DFT results

At the transition-state theory on optB88-vdW//r2SCAN+rVV10 level, the reaction [C6H4N3]* + Ru(EtCp)2 → EtCp* + [C6H4N3]Ru(EtCp) (Ru(EtCp)2 = bis(ethylcyclopentadienyl)ruthenium) at a full inhibitor layer of benzotriazole (bound by benzotriazole + OH* → C6H4N3* + H2O; 2.1 per nm²), less one molecule per cell, on a-SiO₂ (4.1 OH/nm²) (1.45 nm² cell, gas at 10 Pa) (remark: not checked against measurements; from a constrained structure, not a true saddle; one patch of a glass that a learned potential made; the reference layer relaxed to a lower form; the slab has a lower form; with estimated vibrations) shows a log10 of the rate constant of the reaction from the adsorbed state in s⁻¹ (250 °C) of -8.7.
According to transition-state theory on rev-vdW-DF2//r2SCAN+rVV10, the reaction MoF6 → MoF5* + F* on amorphous TiO2 with 4.1 OH per nm² (1.46 nm² cell, gas at 10 Pa) (remark: this method missed its lab check on sticking probabilities; a lower path may exist; one patch of a glass that a learned potential made) has a log10 of the rate constant of the reaction from the adsorbed state in s⁻¹ (250 °C) of 10.0.